Simulation summary

According to r2SCAN-D4/SMD//B3LYP-D4, the B-O bond of B(OH)F-OSi(OH)₃ (model cluster of borosilicate glass) cleaved in water by HF with added HCl (explicit solvation by 3 extra waters, 1 molar etchant in preassociated form, associative channel) (remark: this method missed its lab check; rough, as its top isn't a saddle) has a Gibbs energy of activation at 25 °C taken as the largest increase from the reactants or any preceding minimum on or off the reaction path of 32.2 kJ mol⁻¹ and a log10(k_Eyring/s⁻¹) per bond at 25 °C with 1 mol/L pre-associated etchant of 7.1. At the r2SCAN on HSE06 geometries level, Nb on Sn's site next to Zn on Sn's site in rutile SnO2 in P42/mnm (charge 0, spin 1/2, about Cs symmetry, nucleus: Zn with 5 O at 2.00 to 2.27 Å, part of the defect, 2.27 Å from the atom with the most spin) shows a zinc-67 nuclear quadrupole coupling constant (NQCC) of 18.6 MHz and a ∫(ρ↑ − ρ↓) dV over the atom's Voronoi cell of -0.005 electrons. At the PBEsol level, the band of the O-H stretch of hydrogen-bonded OH bonded to three Al (the 2nd highest in wavenumber of 3 such; one mode per cell) at the reacting site after the step O-H* + SiMe3(NMe2) → O-SiMe3* + HNMe2 on hydroxylated α-Al₂O₃(11̄02) surface with 4.1 terminal and 4.1 bridging OH groups per nm² (simulation cell of 1.2 nm²) (remark: not checked against measurements; the product may have lower forms; rough, from few k-points) shows an IR intensity per cell summed over both in-plane directions of 1600 km/mol. According to harmonic transition-state theory on r2SCAN+rVV10//rev-vdW-DF2, the formation of SiH₃* and Cl* from SiH₃Cl* on the Co/Si-terminated CoSi(100) slab with CO preadsorbed at a surface density of 3.4 nm⁻² (A = 1.17 nm²) (remark: the same calculation in rev-vdW-DF2 missed its lab check on clean surfaces' barriers; it may split as it lands; the barrier may be too high, as the path starts above the reactants' lowest state; the slab's lower magnetic state isn't used) has a log10 of the forward rate constant in s⁻¹ at 200 °C of 7.8, a log10 of the forward rate constant in s⁻¹ at 300 °C of 8.7 and a log10 of the forward rate constant in s⁻¹ at 400 °C of 9.3. According to LAK on r2SCAN geometries, GaAlAs2 (P-4m2) with S on 1.56% of the As sites (3.4×10²⁰ cm⁻³) (ordered alloy, periodic array of neutral dopants, at the undoped r2SCAN lattice, no spin-orbit coupling) (remark: not checked against measurements) has a rigid-band Fermi level above the CBM of the pristine host at the same electron density of 0.314 eV and a rigid-band DOS at EF of the host at the same n-type carrier concentration of 3.6e+21 per eV per cm³. According to optB88-vdW on rev-vdW-DF2 geometries, an ordered monolayer of the carboxylic acid C7H6O2 (R-COOH → RCOO* + H*, R = phenyl, H* on a surface anion) on uncovered (110) surface of TiO₂ with the rutile structure (coverage 5.23 molecules nm⁻², 2 per surface cell) (remark: not checked against measurements; sensitive to the slab's thickness; not every molecule is bonded to the surface; protons moved, so the layer isn't quite the equation's product) has a monolayer formation energy per molecule from the uncoated substrate and the vapor (negative values favorable) of -1.88 eV. At the ωB97M-V//ωB97X-D3(BJ) level, the gas-phase silylation Mo(CH2CHCH2)Cp(CO)2 + SiH2Cl2 → Mo(SiHCl2)Cp(CO)2 + CH3CHCH2 shows an Eckart tunnelling factor κ at 100 °C for the highest TS of 1.1, an Eckart tunnelling factor κ at 200 °C for the highest TS of 1.1, an Eckart tunnelling factor κ at 300 °C for the highest TS of 1.1 and an Eckart tunnelling factor κ at 400 °C for the highest TS of 1. According to ωB97X-D3(BJ), the insertion reaction WOF₄ + SiF₂ → WO(SiF₃)F₃ in the gas phase has a W···F distance for the cleaved bond in the product of 3.50 Å, a BO_Mayer(W–F) of the broken bond in the product of 0.00, a newly formed W–Si bond distance in the product of 2.57 Å, a product Mayer bond order for the newly created W–Si bond of 0.88, a newly formed Si–F bond distance in the product of 1.58 Å and a product Mayer bond order for the newly created Si–F bond of 1.18. At the harmonic transition-state theory on rev-vdW-DF2 level, the reaction AlH3(N(CH3)3)* → AlH3* + N(CH3)3* on Al-terminated RuAl(100) precovered with 7.4 CO per nm² (1.07 nm² cell) (remark: this method missed its lab check on clean surfaces' barriers; only an estimate, as no saddle converged; may be too fast, as any rise to the separated fragments isn't counted) shows a log10 of the forward rate constant in s⁻¹ at 200 °C of 0.9, a log10 of the forward rate constant in s⁻¹ at 300 °C of 3.2, a log10 of the forward rate constant in s⁻¹ at 400 °C of 4.8 and a log₁₀ of the reaction probability per gas-surface collision at 300 °C, without blocking by the layer of 0.0. According to r²SCAN, Ga on Ge's site next to N on O's site in rutile GeO2 in P42/mnm (charge +4, C1 symmetry, local vibrational mode: the 2nd highest of 2 found about its light atoms, mainly a stretch of O-N) has a proportion of the vibrational mode's kinetic energy localised on the nitrogen of the defect of 0.64, a squared amplitude of the normalised mass-weighted eigenvector on one O atom at a distance of 1.28 Å from the defect N of 0.27, a squared amplitude of the normalised mass-weighted eigenvector on one O atom at a distance of 1.26 Å from the defect N of 0.06 and an angle between the c axis and the displacement of the defect N atom of 38 deg. At the LAK on r2SCAN geometries level, an O atom (bonded to 3 In and 1 Zn; 3.95 Å from the defect) at interstitial H (charge -1; as H on metal; nearest metals Zn at 1.6 Å, In at 1.9 Å, Ga at 3.4 Å, Zn at 3.5 Å and Zn at 3.5 Å) in non-crystalline In–Ga–Zn oxide with [In]:[Ga]:[Zn] = 2:1:2 (remark: such values missed their lab check; a learned potential made the glass; usually not the lowest form at this charge) shows a nuclear quadrupole coupling constant C_Q of ¹⁷O of -2.30 MHz. According to harmonic transition-state theory on RPBE//rev-vdW-DF2, Al(C₂H₅)I₂(ads) → AlI₂(ads) + C₂H₅(ads) on η2-phase CuAl(001), Al/Cu-terminated, Miller indices referred to axes b < c < a has a log10 of the forward rate constant in s⁻¹ at 200 °C of 5.9, a log10 of the forward rate constant in s⁻¹ at 300 °C of 7.0, a log10 of the forward rate constant in s⁻¹ at 400 °C of 7.8, a log10 of the backward rate constant in site⁻¹ s⁻¹ at 300 °C and unit coverages of 8.8 and a log10 of the fraction of gas-phase collisions with the surface that lead to reaction at 300 °C of -0.4. At the HISS level, Au on In's site in bixbyite In2O3 in Ia-3 (on the In site with 6 O neighbours at a mean 2.18 Å, net spin 1 μB at charge +1 and 0 μB at charge 0, in a metastable form at charge 0) (remark: one charge is never the lowest (negative U); this method missed its lab check) shows a (+/0) CTL above the VBM of 1.86 eV and a (+/0) CTL below the CBM of 1.68 eV. At the ωB97M-V//ωB97X-D3(BJ) level, the product complex for the gas-phase protonolysis reaction RhF₅I + HI → RhF₄I₂ + HF (in the doublet electronic state) (remark: not checked against measurements; spin-contaminated; a ground state's spin is unsure) shows an enthalpy at 298 K with respect to the infinitely separated reactants of -241.2 kJ mol⁻¹. At the HSE06 on r2SCAN geometries level, beryllium-doped AlP (F-43m) with a dopant concentration of 7.6×10²⁰ atoms/cm³ (3.12% of the aluminum replaced) (periodically repeated neutral dopants, lattice constants fixed at the undoped r2SCAN values, no SOC) (remark: not checked against measurements) shows a root-mean-square matrix element for hole scattering by dopants, multiplied by the cell volume, at wavevector transfer 0.57 Å⁻¹ and 0.15 eV from the band edge of 31 eV Å³. At the r²SCAN level, the Nᵢ defect in HfZrO₄ in Pc, monoclinic (total magnetization (μB): 1 for q = 0, 0 for q = -1) (remark: one vibration describes it poorly; the host also self-traps holes; from an extrapolated curve; such barriers missed their lab check, and real ones can be far lower) shows a classical activation energy for hole capture at charge -1, from the CC diagram of 0.04 eV.